HSE06 at r2SCAN's lattice gives a Cl dopant on a N site (ClN) in alpha-GaN (defect charge +2, point group C3v) a ⟨d(Cl–Ga)⟩ (defect Cl, 4 neighbors, 72-site cell, 1 k-point) of 2.369 angstrom.